Computed values

Q: What does DFT-r2SCAN give for the Hf3Fe–Al2O3 interface (remark: a learned potential made the glass; this method failed a lab check: effective work function on HfO₂)?
A: The effective work function is 3.644 eV.

Task: estimate the r2SCAN+rVV10 result for the Co(0001)/TaSi2(11−21) interface (remark: this method failed its lab check).
Answer: work of separation 4.26 J/m², work of adhesion (at most twice the metal's surface energy) 4.26 J/m² and contact angle 48 degrees

Q: What does r2SCAN+rVV10 with HSE06 band edges give for the Ta(110)/GaN(10−10) interface?
A: The electron barrier is 1.11 eV.

Q: What does DFT-r2SCAN give for the PtW–SiO2 interface (remark: a learned potential made the glass)?
A: The effective work function is 4.695 eV, the work function of the parted electrode is 4.853 eV and the unrelaxed work of separation is 0.647 J/m².

Task: estimate the r2SCAN with hybrid band edges result for amorphous Hf0.6Ga0.4O1.8 on Si (remark: a learned potential made the glass; this method failed its lab check).
Answer: electron barrier 0.793 eV and hole barrier 3.866 eV

Task: estimate the r2SCAN+rVV10 with HSE06 band edges result for C2/m Nb2Se(001) on I23 Bi12SiO20(110) (remark: this method failed a lab check: a barrier's change between two metals on one substrate).
Answer: hole barrier 3.23 eV

Task: estimate the r2SCAN+rVV10 result for a Bi2S3(100) (Pnma)/RbO(011) (Immm) stack.
Answer: work of separation 0.31 J/m², shortest distance across 3.23 Å and interface dipole 2.39 eV

Task: estimate the r2SCAN+rVV10 result for the RuAl(110)/V2C(111) interface.
Answer: spacing 1.55 Å

Q: What does DFT-r2SCAN give for Hf3Al on amorphous HfSiO4 (remark: a learned potential made the glass; this method failed a lab check: effective work function on HfO₂)?
A: The effective work function is 3.943 eV.

Task: estimate the r2SCAN+rVV10 result for a Pd(100) (Fm-3m)/Ag3AsS3(11-20) (R3c) stack.
Answer: shortest distance across 2.25 Å and interface dipole 0.05 eV

Task: estimate the r2SCAN+rVV10 result for I4/mmm Pt2Si(101) on C2/m Al2O3(100) (remark: this method failed a lab check: work of separation).
Answer: work of separation 0.60 J/m²

Q: What does DFT-r2SCAN give for the largely disordered Hf3Au–Al2O3 interface, with 7 O/nm² at the interface (remark: a learned potential made the glass)?
A: The work function of the parted electrode is 3.825 eV.

Task: estimate the r2SCAN+rVV10 result for P-6m2 WN(10-10) on I41/amd TaBO4(110).
Answer: shortest distance across 2.82 Å and interface dipole 0.09 eV

Q: What does DFT-r2SCAN give for the crystalline Hf3Mo–Al2O3 interface, with 7 O/nm² at the interface (remark: a learned potential made the glass; this method failed its lab check)?
A: The effective work function is 3.713 eV.

Q: What does r2SCAN+rVV10 with HSE06 band edges give for NdNbO4(22-1) (C2/c) with a La2SiO5(100) (P2_1/c) overlayer (remark: 4f levels left out)?
A: The valence offset (film less substrate) is 0.10 eV and the conduction offset (film less substrate) is 1.16 eV.

Task: estimate the DFT-r2SCAN result for the ErAs/6H-SiC(0001) interface.
Answer: interface energy 2.03 J/m²